First-principles data

Crystal  System  Method  Remark  Log10 of the uptake rate on Ru(0001) over that on SiO2 (150 °C)  Log10 of the uptake rate on Ru(0001) over that on SiO2 (250 °C)  Log10 of the uptake rate on Ru(0001) over that on SiO2 (350 °C)
bare Ru(0001) versus amorphous SiO2 with 4.1 OH per nm²  initial uptake of bis(1-dimethylamino-2-propoxo)nickel with no inhibitor, precursor at 10 Pa  transition-state theory on rev-vdW-DF2//r2SCAN+rVV10 (no better than guessing on published processes)  this method missed its lab check on sticking probabilities; first steps on ideal surfaces, not a film's selectivity; one patch of a glass that a learned potential made; the slab has a lower form; this approach missed its lab check on selectivity; uptake on Ru(0001) may be too high  0.0  0.1  0.2